r2SCAN gives hexagonal Hf5Al3C in P63/mcm, #193 a density of 10.09 g/cm³, an energy above competing phases of 71 meV/atom, a cohesive energy of 6.10 eV/atom and a states at Fermi level of 0.67 per eV per atom.
r2SCAN predicts that monoclinic BaCoS2 in P21/m, #11 has a density of 4.67 g/cm³, an energy above competing phases of 53 meV/atom and a cohesive energy of 4.58 eV/atom.
r2SCAN+rVV10 gives C3HB2N2 in P-3m1 a density of 2.42 g/cm³, an energy above competing phases of 30 meV/atom and a cohesive energy of 6.67 eV/atom.
r2SCAN predicts that Rb4Sc14Se14S7 in C2/m has a density of 3.95 g/cm³, an energy above competing phases of 26 meV/atom, a cohesive energy of 4.94 eV/atom and a states at Fermi level of 0.28 per eV per atom.
r2SCAN predicts that Ca2Ni9B in P6/mmm has a density of 6.68 g/cm³, an energy above competing phases of 1 meV/atom, a cohesive energy of 4.53 eV/atom and a states at Fermi level of 0.65 per eV per atom.
r2SCAN predicts that tetragonal Fe2Ni3Al in P4/mmm, #123 has a density of 7.62 g/cm³, an energy above competing phases of 51 meV/atom, a cohesive energy of 4.73 eV/atom and a states at Fermi level of 0.46 per eV per atom.
r2SCAN predicts that trigonal Ir2ZnAl2 in P-3m1, #164 has a density of 10.82 g/cm³, an energy above competing phases of 225 meV/atom, a cohesive energy of 5.19 eV/atom and a states at Fermi level of 0.43 per eV per atom.
r2SCAN gives tetragonal Ca3Pd4Pb13 in P42/mmc, #131 a density of 9.96 g/cm³, an energy above competing phases of 67 meV/atom, a cohesive energy of 3.27 eV/atom and a states at Fermi level of 0.39 per eV per atom.